Simulation summary

Within DFT (PBEsol), random substitution of aluminum by phosphorus in Al3Sc (Pm-3m) (defect-to-lattice-site ratio 2.9:100, corresponding to 4% of the aluminum positions) is found to have a typical P–P nearest-neighbor distance of 5.15 angstrom, a typical distance d(P–Sc) to the closest Sc atom of 2.73 angstrom, a typical distance d(P–Al) to the closest Al atom of 2.82 angstrom, a typical Sc–Sc nearest-neighbor distance of 4.04 angstrom, a typical distance d(Sc–Al) to the closest Al atom of 2.84 angstrom and a typical Al–Al nearest-neighbor distance of 2.85 angstrom.